First-principles data

The Ga–Al complex (Ga_Hf–Al_Zr) in ordered Hf₀.₅Zr₀.₅O₂ (space group #7) (polar orthorhombic phase, Hf and Zr in alternate (001) planes, charge -1, spin 1/2, about C1 symmetry, nucleus: Ga with 5 O at 1.92 to 2.12 Å, part of the defect, 2.31 Å from the atom with the most spin) was studied in DD-PBE0 on HSE06 geometries (remark: this charge is never the stable one), where its quadrupole coupling eQVzz/h of ⁶⁹Ga equals 34.7 MHz and its net spin on the atom (in its Voronoi cell) equals -0.004 electrons.
Within DD-PBE0 on HSE06 geometries, the Mn–F complex (Mn_Ga–F_N) in GaN (gallium mononitride) (charge -1, spin 5/2, about C1 symmetry, nucleus: Ga with 3 N at 1.96 to 2.03 Å and 1 F at 2.13 Å, 3.17 Å from the atom with the most spin) is found to have a quadrupole coupling eQVzz/h of ⁶⁹Ga of 23.7 MHz and a net spin on the atom (in its Voronoi cell) of 0.030 electrons.
Within DD-PBE0 on HSE06 geometries, the F–Li complex (Fᵢ–Li_Zn) in InGaZnO₄ (indium gallium zinc oxide) (space group #10) (Ga and Zn ordered in rows, charge -1, spin 1/2, about C1 symmetry, nucleus: Ga with 4 O at 1.82 to 1.87 Å, 1.82 Å from the atom with the most spin) is found to have a quadrupole coupling eQVzz/h of ⁶⁹Ga of -15.1 MHz and a net spin on the atom (in its Voronoi cell) of -0.008 electrons.
Ga-site vanadium in monoclinic gallium sesquioxide (charge +1, spin 1/2, on the Ga site with 6 O at a mean 2.00 Å, about Cs symmetry, nucleus: Ga with 4 O at 1.82 to 1.89 Å, 3.34 Å from the atom with the most spin, mean of 2 alike) was studied in PBEsol on HSE06 geometries (remark: the sign means little, as η is near 1), where its quadrupole coupling eQVzz/h of ⁶⁹Ga equals 23.7 MHz.
Within DD-PBE0 on HSE06 geometries, the Ga–C complex (Ga_Si–C_Si) in 4H-carborundum (space group #186) (4H polytype, charge 0, spin 1/2, on the hexagonal site of Si and the quasi-cubic site of Si, about Cs symmetry, nucleus: Ga with 4 C at 1.97 to 2.20 Å, part of the defect, 2.2 Å from the atom with the most spin) is found to have a quadrupole coupling eQVzz/h of ⁶⁹Ga of 54.4 MHz and a net spin on the atom (in its Voronoi cell) of 0.050 electrons.
Within DD-PBE0 on HSE06 geometries, Ga on Al's site next to Zn on Al's site in α-Al2O3 (space group R-3c) (charge 0, spin 1/2, about C1 symmetry, nucleus: Ga with 6 O at 1.89 to 2.09 Å, part of the defect, 4.26 Å from the atom with the most spin) (remark: HSE06, which gave the structure, may spread the hole too far) is found to have a quadrupole coupling eQVzz/h of ⁶⁹Ga of 9.37 MHz and a net spin on the atom (in its Voronoi cell) of -0.001 electrons.